Calculated properties

DD-RSH-CAM gives a sulfur vacancy defect (VS) in CdGaPS (R3m) a transition level ε(2+/0) measured from the VBM of 0.71 eV and a transition level ε(2+/0) measured down from the CBM of 1.66 eV.

HSE06 predicts that a selenium vacancy defect (VSe) in SrCuScSe2S (Cmcm) (remark: further charges may be stable) has a transition level ε(2+/1+) measured from the VBM of 0.95 eV, a transition level ε(2+/1+) measured down from the CBM of 0.67 eV, a transition level ε(1+/0) measured from the VBM of 1.09 eV and a transition level ε(1+/0) measured down from the CBM of 0.52 eV.